DFT results

We ran r²SCAN on La3Ga4Al4 [Immm] and found that its second-order elastic constant C11 is 102 GPa, its second-order elastic constant C12 is 44.0 GPa, its second-order elastic constant C13 is 46.0 GPa, its second-order elastic constant C22 is 150 GPa, its second-order elastic constant C23 is 44.1 GPa and its second-order elastic constant C33 is 152 GPa.